We ran transition-state theory on optB88-vdW//r2SCAN+rVV10 on the reaction Hf(NMe2)4 → C8H23HfN4* + H* (by C-H scission; Hf(NMe2)4 = tetrakis(dimethylamido)hafnium) at a full inhibitor layer of butanethiol (bound by BuSH → C4H9S* + ½ H2; 6.1 per nm²), less one molecule per cell, on pristine W(110) (10 Pa gas pressure, 1.48 nm² cell) (remark: not checked against measurements; a higher saddle may lie on the way; a product has no bond to the surface, and might desorb; an unconfirmed saddle; the reference layer relaxed to a lower form; with estimated vibrations) and found that its log10 of the back-reaction rate constant in s⁻¹ at 250 °C is -4.7.
When tricarbonyl(trimethylenemethane)ruthenium adsorbed on a full inhibitor layer of (dimethylamino)trimethylsilane (bound by SiMe3(NMe2) → SiC3H9* + C2H6N*; 1.1 per nm²) on O-precovered Mo(110) (θ = 0.5 ML, threefold hollows, 2×1 structure) (10 Pa gas pressure, 1.82 nm² cell) is calculated with transition-state theory on r2SCAN+rVV10 (remark: not checked against measurements; with estimated vibrations), the log10(θ) at adsorption-desorption equilibrium for the intact molecule, 250 °C, reactions ignored is -7.7.